Fe3 Ni2 (P4/mmm), -0.8% uniaxial strain parallel to [100] / DFT-r2SCAN / lattice parameter c: 18.12 Å / ρ: 8.382 g cm⁻³ / mean NN distance: 2.486 Å / minimum distance from Fe to its nearest neighbors: 2.486 Å / longest Fe–X distance (X = first-shell neighbor): 2.633 Å / mean ε$_{trans}$: 0.219 %
Se8 V1 W3 (P-6m2), -1.6% equibiaxial strain in (10-10) / rev-vdW-DF2 / lattice parameter c: 25.63 Å / ρ: 8.520 g cm⁻³ / mean NN distance: 2.522 Å / minimum distance from V to its nearest neighbors: 2.478 Å / longest V–X distance (X = first-shell neighbor): 2.490 Å / ε$_{⊥}$ (normal to the (10-10) plane): 0.505 %